Crystal, Symmetry, System, Theory, Theoretical band gap [eV], experiment
rock-salt PbSe, Fm-3m, "+1% biaxial strain in the (110) plane, other dimensions held", HSE06 hybrid DFT, 0.74, "unstrained PbSe (NaCl type, Fm-3m): band gap 0.26 eV (at L)"